With r2SCAN molecular dynamics, we obtain for one impact of a neutral 5 eV Ar atom on graphite cut parallel to the (0001) plane (incident at 45° from the normal, on a line that passes 1.47 Å from C at the top and 0.92 Å from C at the top, slab at 0 K, at the moment of the greatest force on the projectile) (remark: one trajectory, not a mean) a F_projectile of 5.6 eV/Å, a distance between the projectile and the nearest C atom of 2.35 angstrom and a projectile depth below the topmost host atom (negative if above) of -2.05 angstrom. Calculations on a-InGaZnO (In:Ga:Zn = 5:1:6) with one O atom replaced by N (at an O site originally bonded to Zn at 1.99 Å, In at 2.05 Å, Zn at 2.12 Å, In at 2.31 Å, Fermi level at the conduction band minimum, against ½N2 and ½O2) with r²SCAN (remark: a learned potential made the glass; not checked against measurements, and a related check on crystals missed; one site in one model; the holes would rather be in the valence band) yield a ΔE_f (charge +1) of 5.43 eV. Calculations on an ordered monolayer of the phosphonic acid C12H27O3P (R-PO(OH)2 → RPO3H* + ½ H2, R = dodecyl) on pristine (111) facet of Cu (3.64 molecules per nm², 1 per cell) with optB88-vdW on rev-vdW-DF2 geometries (remark: not checked against measurements; noisy by about 0.05 eV) yield a work function of the surface without the monolayer of 5.08 eV. Calculations on the Ne–Sn pair (neutral atoms, isolated) (lowest electronic state found, classical scattering by the repulsive part of the potential, Sn striking Ne at rest, by laboratory energy) with scalar-relativistic r2SCAN (remark: not checked against measurements) yield a nuclear stopping cross-section S_n(E) at E = 688 eV of 590 eV Å², a nuclear stopping cross-section S_n(E) at E = 2065 eV of 1060 eV Å², a nuclear stopping cross-section S_n(E) at E = 6883 eV of 1720 eV Å² and a nuclear stopping cross-section S_n(E) at E = 20648 eV of 2420 eV Å².